DFT results

| crystal | space group | method | bulk modulus [GPa] | observed |
|---|---|---|---|---|
| Pd₂Si | Fm3̄m, no. 225 | PBEsol | 182 | - |
| Al₄TiSnO₁₀ | Amm2, no. 38 | PBE0-1/3 | 203 | - |
| Mg₃Se₂Te | Imm2, no. 44 | AM05 | 42 | - |
| InGaB₂Sb₄ | Amm2, no. 38 | PBEsol | 66 | - |
| La₂LuSnN | P4/mmm, no. 123 | PBEsol | 81 | - |
| CoNi3Te8 | R-3 | PBEsol | 97 | - |
| AgNaSn₂I₆ | R3, no. 146 | SevenNet-0 (machine-learned potential) | 11 | - |
| Ag₂PdPt₅ | Amm2, no. 38 | PET-OMAD-S (machine-learned potential) | 210 | - |
| tetragonal HfO₂ | - | r²SCAN | 208 | HfO2 (PbCl2 type, Pnma): bulk modulus = 340 GPa |
| M'-type LuTaO₄ | - | r²SCAN | 149 | - |
| CsZnCdBO3Cl2 | R3 | PBEsol | 30 | - |
| ordered Na₀.₅Li₁.₅Te | P4̄m2, no. 115 | PBEsol+D3 | 26 | - |
| AlGaO2Cl2 | Pmm2 | LDA | 57 | - |
| Y₂CuAl | Fm3̄m, no. 225 | PET-OMat-S (machine-learned potential) | 63 | - |
| ZnAu₃ | Pm3̄m, no. 221 | HSE06 | 138 | - |
| B₃N₂P | Imm2, no. 44 | PET-MAD-S 1.6 (machine-learned potential) | 256 | - |